amorphous 2:2:1 indium-gallium-zinc oxide, O atom (bonded to 1 In, 1 Ga and 2 Zn; 3.80 Å from the defect) at interstitial H (charge -1; as a hydroxyl; nearest metals Zn at 2.5 Å, In at 2.7 Å, In at 2.8 Å, Ga at 2.9 Å and Zn at 2.9 Å) by HSE06 on r²SCAN geometries (remark: such values missed their lab check; a learned potential made the glass; it may ionize in a larger cell; metals trap two of the electrons, and in HSE06 such forms are almost never as stable as charge +1; includes a lasting rearrangement of the glass) => C_Q (e²qQ/h) of ¹⁷O -2.21 MHz
the reaction Al(CH3CH(CH2)CH3)2* + Ti(CH3)Cl3* → Al(CH3CH(CH2)CH3)2Cl* + Ti(CH3)Cl2* on Al-terminated γ-TiAl(110) by harmonic transition-state theory on rev-vdW-DF2 (remark: this method missed its lab check on barriers; only an estimate, as no saddle converged) => common logarithm of the rate constant of the forward reaction in s⁻¹ per site, at 200 °C and unit coverages 8.0, common logarithm of the rate constant of the forward reaction in s⁻¹ per site, at 300 °C and unit coverages 8.9, common logarithm of the rate constant of the forward reaction in s⁻¹ per site, at 400 °C and unit coverages 9.6, log10 of the reverse rate coefficient in s⁻¹ per surface site at 300 °C, for unit coverages of the reacting species 11.5
RuAl (space group Pm-3m, no. 221), Ru self-interstitial by r²SCAN + defect scattering theory (remark: not checked against measurements; may not be converged with the cell's size; a host atom left its site as it relaxed) => dρ_0/dc (c → 0) 21.2 μΩ cm per at.%
reaction of Al(CH3CH(CH2)CH3)2* with TaI5* to form Al(CH3CH(CH2)CH3)2I* and TaI4* on Al-terminated Al3Ta(110) by RPBE//rev-vdW-DF2 (remark: close to its periodic image, so may depend on the cell's size; a lower minimum lies just before the saddle) => barrier height from the separately adsorbed reactants 0.17 eV